Calculated properties

AcCuGe(10-12) surface [P6_3/mmc] by PET-MAD -> E_ads(CH4, molecular) (MLIP energies and geometries) -0.47 eV, CH4 dissociation final-state energy E_FS (adjacent fragments, ML potential energies and geometries) -0.49 eV
TbCoGe3(1 3 1) surface [Cmmm] by PET-MAD -> E_ads(CH4, molecular) (MLIP energies and geometries) -0.39 eV, CH4 dissociation final-state energy E_FS (adjacent fragments, ML potential energies and geometries) -0.58 eV